DFT results

With DFT-r2SCAN, we obtain for ScAuSn5 (space group #123) (on the lattice of ScAuIn5) (remark: doubtful) a density of states within about 0.2 eV of the Fermi level of 0.654 states/eV per atom.
With DFT-r2SCAN, we obtain for Cr2MoCo5 (space group Cmmm) a density of states within about 0.2 eV of the Fermi level of 1.122 states/eV per atom, a shear modulus (Hill average) of 134.6 GPa, a Young's modulus (Hill average) of 348.4 GPa, a Poisson's ratio (Hill average) of 0.294, a longitudinal speed of sound in a polycrystal of 7.021 km/s and a transverse speed of sound in a polycrystal of 3.793 km/s.
Calculations on KNp2Te6 (space group Immm) (+2% biaxial strain in the (001) plane) with vdW-DF2 yield a density of states within about 0.2 eV of the Fermi level of 1.118 states/eV per atom and a spin polarisation near the Fermi level of 84.81 %.
With DFT-PBEsol, we obtain for Al3Cu4 (space group #139) (-1% uniaxial strain along [001]) a density of states within about 0.2 eV of the Fermi level of 0.192 states/eV per atom and an energy relative to the unstrained cell of 0.574 meV/atom.
Calculations on TiTe3 (space group P4/mmm) with DFT-PBEsol yield a density of states within about 0.2 eV of the Fermi level of 0.950 states/eV per atom, a mean Fermi velocity of 4.395 10⁵ m/s, a spin polarisation near the Fermi level of 62.44 % and a largest spin moment on one atom of 1.497 μB.
With AM05, we obtain for SrPt4Sn (space group #216) a density of states within about 0.2 eV of the Fermi level of 0.569 states/eV per atom.
Calculations on Mo2WTe6 (space group #12) with rev-vdW-DF2 yield a density of states within about 0.2 eV of the Fermi level of 0.613 states/eV per atom.
Calculations on Cd4S2SeTe (space group #160) with DFT-PBEsol yield a density of states within about 0.2 eV of the Fermi level of 0.174 states/eV per atom.